Formula; Space group; Case; Method; Result
Zn₂CdHg₄STe₆; No. 8; -; SOGGA11-X; computed band gap 2.22 eV
Pb₂AlTaO₆; No. 123; fixed Pb₂FeTaO₆ cell; rMS-RPBEl; "onset of strong absorption (10 per μm) 3.368 eV; reflectance at 589 nm 21.51 %; refractive index at 589 nm 2.730; extinction coefficient at 589 nm 0.000; refractive index at 193 nm 1.881; extinction coefficient at 193 nm 1.880"
TaTiNbMo₃; No. 10; -; DFT-r2SCAN; density of states within about 0.4 eV of the Fermi level 0.941 states/eV per atom
InAl₃SbAs₃; No. 25; -; MACE-MPA-0 (machine-learned potential); energy of formation -0.32 eV per atom